Calculated properties

[vdW-DF-cx] CuAgAl2S2Te2 in P1 (remark: doubtful: it includes the strain energy of another functional's geometry): ΔE_mix vs. Cc CuAlSTe and Cc AgAlSTe = 7.073 meV per atom